DFT-LDA predicts that a B dopant on a N site (B(N)) (site 3 of 3) in HfZr5N6 (space group P-6m2) (16.7% B-doped) has a D(E) averaged from about 0.4 eV below to about 0.4 eV above E_F of 0.360 states/eV per atom.

GGA-PBE gives a vanadium dopant on a Hf site (next to 1 C and 2 N) in Hf4CN (space group Cmmm) (6.25% V-doped) a D(E) averaged from about 0.4 eV below to about 0.4 eV above E_F of 0.495 states/eV per atom.

GGA-PBEsol gives an Al dopant on a Ge site (Al(Ge)) (next to 1 Ge and 3 Sn) in ordered Ge0.75Sn0.25 (space group P3m1) (substituted fraction x = 1/27) a D(E) averaged from about 0.4 eV below to about 0.4 eV above E_F of 0.137 states/eV per atom.

GGA-PBEsol gives a Cl dopant on a S site (Cl(S)) (next to 3 Ti) in TiVS2Se2 (space group P3m1) (25% Cl-doped) a D(E) averaged from about 0.4 eV below to about 0.4 eV above E_F of 0.507 states/eV per atom, a spin polarisation in the vicinity of the Fermi level of -6.83 %, a M_tot per cell of 2.019 μB and a largest on-site spin moment of 0.808 μB.

GGA-PBEsol predicts that HfTaNbC3 (space group Imm2) has a D(E) averaged from about 0.4 eV below to about 0.4 eV above E_F of 0.291 states/eV per atom.

GGA-PBE predicts that a S dopant on a Br site (S(Br)) in Ti2PBr (space group P-6m2) (25% S-doped) (remark: doubtful: the average over energy may be far from the value at the Fermi level itself, and can even change the other way) has a D(E) averaged from about 0.4 eV below to about 0.4 eV above E_F of 0.470 states/eV per atom.

GGA-PBEsol gives a Sc dopant on a Nb site (Sc(Nb)) (site 1 of 3) in TaNbC (space group P3m1) (16.7% Sc-doped) a D(E) averaged from about 0.4 eV below to about 0.4 eV above E_F of 0.475 states/eV per atom.

GGA-PBEsol gives neutral antisite Cu on the In sublattice (Cu(In)) in In2Cu (space group Fm-3m) (24-site supercell) a D(E) averaged from about 0.4 eV below to about 0.4 eV above E_F of 0.349 states/eV per atom.

r2SCAN+rVV10 predicts that ZrCuSiAs (space group P4/nmm) has a D(E) averaged from about 0.4 eV below to about 0.4 eV above E_F of 0.185 states/eV per atom.

GGA-PBE gives a Ti dopant on a Mn site (Ti(Mn)) in MnGaGe (space group P4/nmm) (25% Ti-doped) a D(E) averaged from about 0.4 eV below to about 0.4 eV above E_F of 0.438 states/eV per atom, a spin polarisation in the vicinity of the Fermi level of 17.01 %, a M_tot per cell of 6.611 μB and a largest on-site spin moment of 2.360 μB.

r²SCAN predicts that In substituting for V in MnB2VO6 (space group R-3) (1 in 4) has a D(E) averaged from about 0.4 eV below to about 0.4 eV above E_F of 0.253 states/eV per atom, a spin polarisation in the vicinity of the Fermi level of 100 %, a M_tot per cell of 22 μB and a largest on-site spin moment of 3.872 μB.

rev-vdW-DF2 gives TaMoSSe3 (space group P3m1) (under +1% of biaxial strain in the (0001) plane) (remark: doubtful) a D(E) averaged from about 0.4 eV below to about 0.4 eV above E_F of 0.389 states/eV per atom.

DFT-LDA predicts that a W dopant on a vanadium site (W(V)) in CoVTe4 (space group P-6m2) (substituted fraction x = 1/4) has a D(E) averaged from about 0.4 eV below to about 0.4 eV above E_F of 0.728 states/eV per atom, a spin polarisation in the vicinity of the Fermi level of -7.76 %, a M_tot per cell of 1.411 μB and a largest on-site spin moment of 0.524 μB.

LAK predicts that a Se dopant on a Te site (Se(Te)) (site 3 of 3) in Au2PTe3I2 (space group Pm) (ε_biaxial = -1%, strain plane (001) in the ordered-cell basis, Se doping level 16.7%) (remark: doubtful) has a D(E) averaged from about 0.4 eV below to about 0.4 eV above E_F of 0.351 states/eV per atom.

PBE+D3 predicts that a Se dopant on an As site (Se(As)) in InAlAsSb (space group R3m) (substituted fraction x = 1/7) (remark: doubtful) has a D(E) averaged from about 0.4 eV below to about 0.4 eV above E_F of 0.137 states/eV per atom.

PBEsol+D3(BJ) gives an In dopant on an Au site (In(Au)) in SrAuSi3 (space group I4mm) (substituted fraction x = 1/5) a D(E) averaged from about 0.4 eV below to about 0.4 eV above E_F of 0.258 states/eV per atom.

GGA-PBEsol predicts that a neutral W monovacancy (V(W)) in ordered W0.5Mo0.5N (space group P6_3/mmc) (32-site supercell) has a D(E) averaged from about 0.4 eV below to about 0.4 eV above E_F of 0.366 states/eV per atom.

GGA-PBEsol predicts that Ta2W2CN (space group P2/m) has a D(E) averaged from about 0.4 eV below to about 0.4 eV above E_F of 0.447 states/eV per atom.

r²SCAN predicts that ordered Bi2Te0.5Se0.5 (space group P-3m1) has a D(E) averaged from about 0.4 eV below to about 0.4 eV above E_F of 0.428 states/eV per atom.

GGA-PBE gives Nb4AsP3 (space group Pmm2) a D(E) averaged from about 0.4 eV below to about 0.4 eV above E_F of 0.285 states/eV per atom.

RPBE predicts that a neutral Pb monovacancy (V(Pb)) in Ru4Pb4O13 (space group I-4m2) (42-site supercell) has a D(E) averaged from about 0.4 eV below to about 0.4 eV above E_F of 0.551 states/eV per atom.

SCAN predicts that a B dopant on a C site (B(C)) (site 3 of 4) in ordered Si2.5Ge0.5C2 (space group Cm) (substituted fraction x = 1/12) has a D(E) averaged from about 0.4 eV below to about 0.4 eV above E_F of 0.048 states/eV per atom.

GGA-PBE gives Sb substituting for Ge in WGeSi (space group I4mm) (1 in 9) a D(E) averaged from about 0.4 eV below to about 0.4 eV above E_F of 0.206 states/eV per atom.

GGA-PBEsol gives a neutral C interstitial defect (C(i)) in Au (27-site supercell) (remark: doubtful: the k-mesh, or the interpolation on it, may be too coarse) a D(E) averaged from about 0.4 eV below to about 0.4 eV above E_F of 0.327 states/eV per atom.